Calculated properties

When Ti at the symmetric [1-100] tilt grain boundary with (11-21) boundary plane in hcp Ru (in the boundary plane on an Ru site, 1 solute per 0.84 nm²) is calculated with r2SCAN meta-GGA (remark: this method missed its lab check), the segregation energy relative to a substitutional site in bulk Ru (negative = favorable segregation) is -0.33 eV.